DFT results

Crystal & Space group & Theory & Remark & Magnetization M [μB per atom] \\
\hline
hexagonal In$_3$Se$_4$Te$_3$W$_2$ & #174 & r2SCAN+rVV10 & - & 0.00 \\
trigonal CsCu$_7$ & #164 & r2SCAN+rVV10 & - & 0.00 \\
trigonal Fe$_2$Ge & #164 & DFT (r2SCAN) & - & 1.72 \\
InAl3P4 & I-42m & DFT (r2SCAN) & - & 0.00 \\
hexagonal C$_6$TeTi$_7$ & #194 & DFT (PBEsol) & - & 0.00 \\
orthorhombic Ga$_2$Ge$_2$S$_5$ & #33 & DFT (r2SCAN) & - & 0.00 \\
orthorhombic BCuS$_2$ & #33 & r2SCAN+rVV10 & - & 0.00 \\
orthorhombic Mn$_2$O$_4$SeSr$_2$ & #62 & DFT (r2SCAN) & - & 0.00 \\
triclinic Bi$_{11}$CuO$_{28}$ReTa$_3$ & #1 & hybrid DFT (HSE06) & - & 0.00 \\
BaSrAlTaO6 & F-43m & DFT (r2SCAN) & - & 0.00 \\
tetragonal B$_5$Ba$_{10}$CuN$_{12}$ & #136 & DFT (r2SCAN) & - & 0.00 \\
orthorhombic As$_2$BGa & #33 & DFT (r2SCAN) & - & 0.00 \\
SrCeGd11Cu3O24 & P1 & DFT (r2SCAN) & the magnetic order is undecided & 0.17 \\
hexagonal potassium trifluorozincate (KZnF$_3$) & #194 & DFT (PBEsol) & - & 0.00 \\
cubic Al$_2$HgO$_4$ & #227 & HSEsol & - & 0.00 \\
rhombohedral Co$_4$LaP$_9$Si$_3$ & #146 & r2SCAN+rVV10 & - & 0.00 \\